DFT results

Task: estimate the PBEsol+SOC result for the neutral Pd vacancy (V_Pd) in tetragonal Pd2OCl2 (I41/amd, No. 141) (30-atom cell) (remark: doubtful: the moment doesn't fit the electron count, so bands are partly filled on this k-mesh).
Answer: net spin magnetic moment per cell 1.771 μB, maximum site-projected spin moment 0.301 μB and maximum on-site orbital magnetic moment (absolute value) 0.029 μB

Task: estimate the r2SCAN+SOC result for the neutral Cu vacancy (V_Cu) (site 1 of 3) in rhombohedral PtCu6 (R-3m, No. 166) (28-atom cell, Cu-rich) (remark: doubtful: it includes the strain energy of another functional's geometry).
Answer: defect formation enthalpy ΔH_f 1.0 eV

Q: What does HSE06 give for the neutral Nb vacancy (V_Nb) (site 3 of 3) in rhombohedral Nb3Mo4 (R3m, No. 160) (28-atom cell, Mo-rich) (remark: doubtful: it includes the strain energy of another functional's geometry)?
A: The defect formation enthalpy ΔH_f is 4.4 eV.

Q: What does HSE06 give for a (010) slab of monoclinic BaFeN3 (C2/m, No. 12) (4.4 Å film) (remark: doubtful: it includes the strain energy of another functional's geometry)?
A: The specific surface energy is 0.4 J m⁻².

Q: What does r²SCAN give for the (100) surface of V8Mo (I4/mmm) (17.9 Å film)?
A: The average DOS within approximately ±0.2 eV of the Fermi level is 1.239 states/eV per atom.

Task: estimate the PBEsol result for a (10-10) slab of α-NiS (11.8 Å film).
Answer: specific surface energy 0.6 J m⁻²

Task: estimate the PBEsol result for the neutral Cr vacancy (V_Cr) in trigonal Ag2CrO2 (P-3m1, No. 164) (35-atom cell, from the pure elements).
Answer: defect formation enthalpy ΔH_f 3.4 eV

Task: estimate the PBEsol result for a (100) slab of Y2Au2Pb (about 8 Å thick, with Cd for the outermost Au).
Answer: average DOS within approximately ±0.2 eV of the Fermi level 0.635 states/eV per atom

Q: What does HSE06+D3 give for an atomically thin sheet of orthorhombic TiCl2 (Fmm2, No. 42) (2 layers)?
A: The cleavage energy E_cl is 0.2 J m⁻².

Task: estimate the HSE06 result for Al-site In (In_Al) in hexagonal LaGaAl (P63/mmc, No. 194) (1 in 8).
Answer: average DOS within approximately ±0.4 eV of the Fermi level 0.447 states/eV per atom

Task: estimate the MACE-MPA-0 (machine-learned potential) result for neutral Au on the Ni site (Au_Ni) in tetragonal Ni2AuGa (P4/mmm, No. 123) (32-atom cell, from the pure elements).
Answer: defect formation enthalpy ΔH_f 0.7 eV

Task: estimate the PBEsol result for a (100) slab of PdAu4Ag3 (about 10 Å thick ({110} on the underlying tetragonal axes), with Cd for the outermost Ag) (remark: doubtful).
Answer: average DOS within approximately ±0.2 eV of the Fermi level 0.280 states/eV per atom

Q: What does r²SCAN give for trigonal CoAuCu4Sn6 (P-3m1, No. 164)?
A: The average DOS within approximately ±0.4 eV of the Fermi level is 0.401 states/eV per atom, the arithmetic mean of the Voigt and Reuss shear moduli is 42.01 GPa, the polycrystalline Young's modulus (Hill) is 110.1 GPa, the elastic stiffness constant C11 is 140.2 GPa, the elastic stiffness constant C12 is 80.25 GPa and the elastic stiffness constant C13 is 69.53 GPa.

Q: What does HISS give for the neutral Bi vacancy (V_Bi) in cubic Cu3BiO4 (Pm-3n, No. 223) (32-atom cell)?
A: The average DOS within approximately ±0.4 eV of the Fermi level is 0.358 states/eV per atom.

Task: estimate the PBEsol result for Sc4GeO8 (C2/m).
Answer: lowest zone-centre optic mode frequency (negative when imaginary) 102.3 cm^-1

Task: estimate the r²SCAN result for cubic Cu4PdO8 (F-43m, No. 216).
Answer: enthalpy of formation -0.3 eV/atom